When a surface Al atom (bonded to 3 O, and to Br of the adsorbate; 0.4 Å above the adsorbate-free surface's top heavy atom; one of 3 alike) beside reacted SiBr4 (split into Br3Si (on Al and O) and Br (on Al)) on bare alpha-Al2O3 (0001) (coverage 0.73 per nm²) is calculated with r2SCAN+rVV10 (remark: other products may be lower), the minimum Al–O bond length is 1.70 Å, the distance from Al to its farthest bonded O neighbor is 1.81 Å and the bond length between surface Al and adsorbate Br is 2.44 Å.